Simulation summary

H-terminated Si(100)-(2×1) (one H per dimer atom), band of the skeletal bend at CH bonded to two C (the lower in wavenumber of 2 such; one mode per cell) at the reacting site after the step Si-H* + CoCp2 → Si-C5H5* + CoH(C5H5), supercell cross-section 1.2 nm²
functional: GGA-PBEsol
remark: not checked against measurements; the product may have lower forms
I<sub>IR</sub> per cell (E ⊥ surface): 0.2 km/mol

gallium nitride, Pd-on-Ga substitution (PdGa), charge +1, spin 1, about C3v symmetry, nucleus: Pd with 4 N at 1.97 to 2.06 Å, part of the defect and with the most spin
functional: r2SCAN on HSE06 geometries
Voronoi spin population of the atom: 0.815 electrons

tetragonal germanium dioxide, Os-on-Ge substitution (OsGe), overall spin moment 0 μB when the defect charge is +2, 1 μB when it is +1
functional: HISS
remark: a lower electronic state was found
mass-weighted atomic displacement between the relaxed +2 and +1 charge states: 0.97 amu^½ Å
largest atomic displacement between the +2 and +1 charge states: 0.06 angstrom

orthorhombic zirconium disilicide (space group Cmcm), interstitial P diffusion, kick-out ground state P_Si, highest-energy saddle point along [100], nearest neighbours of P: 5 Si, 2 Zr
functional: r²SCAN
remark: rough, from a coarse k-mesh
relaxation volume: 19.4 Å^3

NiHCl* + H* -> NiCl* + H<sub>2</sub>* on Ni (111)
functional: harmonic transition-state theory on RPBE//rev-vdW-DF2
200 °C forward rate constant per site at unit coverages, log10(k/s⁻¹): 3.4
300 °C forward rate constant per site at unit coverages, log10(k/s⁻¹): 5.3
400 °C forward rate constant per site at unit coverages, log10(k/s⁻¹): 6.6
lg(k<sub>rev</sub>/s⁻¹) at 300 °C, site-normalised, unit coverages: 12.1

SH/H-terminated Ge(100)-(2×1) (one of each per dimer, all SH on the same side of the dimer row), O atom (in ClMoO2; bonded to Mo; one of 2 alike) of the adsorbed product of the step S-H* + MoO2Cl2 → S-MoO2Cl* + HCl, adsorption density 0.78 nm⁻²
functional: r2SCAN on r2SCAN+rVV10 geometries
remark: the product may have lower forms; less sure, as electrons probably drifted into a level that the hole pulls down
O Bader charge (core-hole state, incl. hole charge): -0.61 e
extra electrons in the adsorbate's Bader volumes with the core hole relative to the ground state (overestimate of charge transfer): 0.52

surface reaction SiF<sub>3</sub>CH<sub>3</sub>_ads → SiF<sub>2</sub>CH<sub>3</sub>_ads + F_ads on CoSi<sub>2</sub>(110), Co/Si termination
functional: RPBE//rev-vdW-DF2
remark: the reactant is unbound in this method, so this means little
barrier height from the adsorbed reactant to the transition state: 1.42 eV

8-formula-unit perovskite SrTiO<sub>3</sub> cell containing 2 Na in place of Sr and 1 vacant O site, lowest-energy configuration found, zero stress, space group P1, pseudocubic axes a ≤ b ≤ c, single-domain response at 0 K and constant strain
functional: r2SCAN+rVV10 with PBEsol's Born charges and ε∞
remark: this method missed its lab check; a very soft mode makes the permittivity uncertain along one axis; the cell is polar, so this may be a frozen ferroelectric's response; its symmetry isn't settled; its force constants are noisier than usual; omits the quantum motion that keeps real SrTiO3 non-polar
average static dielectric constant: 227
zero-frequency relative permittivity along a: 402
static dielectric constant along b: 181
c-axis static dielectric constant: 96.8